Calculated properties

CaMgO4 (P21/c, no. 14) by DFT (PBEsol) → calculated largest energy gap near the Fermi level 3.431 eV, calculated E_gap (HOMO-LUMO) 3.431 eV
ordered Ta0.5Nb0.5P (Imm2, no. 44), neutral Ta antisite on the Nb site, 36-atom simulation cell by DFT (PBEsol) → average outward breathing displacement of the defect's nearest neighbours 0.001 angstrom, maximum displacement of a host atom from its unrelaxed position 0.004 angstrom
Ta2AsP (Imm2), (010) surface, 3.4 Å film by DFT (PBE) → EA 4.74 eV
orthorhombic TiNiSi (Pnma, no. 62) by DFT (PBE) → heat of formation -0.84 eV/atom
CdZnO2 (P3m1), (11-20) surface, 6.9 Å film by HSE06 hybrid DFT → calculated E_g 2.23 eV
Sc2O3(100) (C2/m, no. 12), film 5.6 angstroms in thickness by PW91 → EA 2.57 eV
CSi7 (Amm2, no. 38), neutral Si vacancy (site 5 of 5), 32-atom simulation cell by r2SCAN meta-GGA → average outward breathing displacement of the defect's nearest neighbours -0.448 angstrom, maximum displacement of a host atom from its unrelaxed position 0.477 angstrom
ZnGeN2(11-20) (R3m, no. 160), film 9.7 angstroms in thickness by rVV10 → calculated E_g 0.23 eV; vs lab value: bulk ZnGeN2 (orthorhombic, Pna21): band gap = 3.3 eV
Ba2SrPt3Sb3 (R32) by WC → calculated E_g 0.00 eV
rutile-type IrO2, neutral interstitial H atom, biaxially strained by +0.75% in the (001) plane, supercell of 24 atoms, oxygen-rich by DFT (PBE) (remark: doubtful: it includes the strain energy of another functional's geometry) → defect formation enthalpy ΔH_f 0.42 eV
Ru3RhCo2Al6 (P2/m, no. 10) by MACE-MPA-0 (machine-learned potential) → heat of formation -0.72 eV/atom
Ti3Co3SiGe2 (P-6, no. 174) by PET-OMat-S (machine-learned potential) → average volume per atom 13.5 Å³ per atom